Calculated properties

With r2SCAN, we obtain for NaPO3 (I41/a) (metal: Na) a cathodic limit vs. Na of 2.11 V, a Na capacity of the first reduction step of 131 mAh/g, an oxidation potential vs. Na metal of 4.60 V and a Qox (first step, Na extraction) of 263 mAh/g.